compound  space group  case  theory  remark  result
Ta2TiNi  P4mm  -  DFT-PBEsol  -  ρλ figure of merit for c-axis transport 21.45 10⁻¹⁶ Ω m²
ZnHOF  R3m  R3m before relaxation  SOGGA11  without LO-TO splitting  highest phonon wavenumber at q = 0 (without LO–TO splitting) 3843 1/cm